Computed values

HoIrSn (P-62m) | r2SCAN meta-GGA | incompressibility 133 GPa
YCoAl (Pnma) | r2SCAN meta-GGA | incompressibility 77 GPa
Gd7Rh17 (P-43m) | r2SCAN meta-GGA | incompressibility 157 GPa
TiSnVO6 (P42nm) | r2SCAN+U | incompressibility 213 GPa
Ti5As4 (P63/mcm) | r2SCAN meta-GGA | incompressibility 141 GPa
La2Rh2Al (C2/c) | r2SCAN meta-GGA | incompressibility 89 GPa
ErPt3 (Pm-3m) | r2SCAN meta-GGA | incompressibility 197 GPa
Ca15LaHf15AsO48 (P1) | r2SCAN meta-GGA | incompressibility 160 GPa
KNaLaInPb4 (P4/mmm) | r2SCAN meta-GGA | incompressibility 33 GPa
Au2TeO6 (P2_1/c) | r2SCAN+D4 | incompressibility 113 GPa
KW4N5 (P4/mmm) | r2SCAN+rVV10 | incompressibility 147 GPa
TiFe3Co8Ge4 (Pm-3m) | r2SCAN meta-GGA | incompressibility 207 GPa
Ta2VSi2 (P4/mbm) | DFT-LDA | incompressibility 228 GPa
MnPd12Au8In3 (P3m1) | r2SCAN meta-GGA | incompressibility 158 GPa
Na2Si2O5 (P2/c) | r2SCAN+rVV10 | incompressibility 52 GPa
K2Sc12Ge3PS11 (P1) | r2SCAN meta-GGA | incompressibility 60 GPa
Sr3ONF (Imm2) | r2SCAN meta-GGA | incompressibility 72 GPa
Ba2SnTe4 (Ama2) | r2SCAN+rVV10 | incompressibility 22 GPa
Ta2Ga3As (Amm2) | r2SCAN meta-GGA | incompressibility 152 GPa
Ce4NiSb4 (I-42m) | r2SCAN meta-GGA | incompressibility 56 GPa
Ta6Ni16Ge7 (Fm-3m) | r2SCAN meta-GGA | incompressibility 228 GPa
Ti12Rh8Au5 (I4/mmm) | r2SCAN meta-GGA | incompressibility 173 GPa
ErNi2B2 (C2/c) | r2SCAN meta-GGA | incompressibility 178 GPa
Cu3Sc2IrO6 (C2/m) | r2SCAN+U | incompressibility 154 GPa
TaTe4 (P4/ncc) | r2SCAN+rVV10 | incompressibility 42 GPa
Sr31Mg16Sb32 (Cm) | r2SCAN meta-GGA | incompressibility 32 GPa
CaMo4Ru45Os6 (P-6m2) | r2SCAN meta-GGA | incompressibility 321 GPa
Pt7AuSb16 (P-1) | r2SCAN+rVV10 | incompressibility 117 GPa
Ba2Ir9Al9 (P4/nmm) | r2SCAN+rVV10 | incompressibility 73 GPa
MgZn2BeTe4 (I-4) | r2SCAN+rVV10 | incompressibility 50 GPa
CsPt4CdB2 (I-42m) | r2SCAN meta-GGA | incompressibility 95 GPa
NaPd2 (Fd-3m) | r2SCAN meta-GGA | incompressibility 92 GPa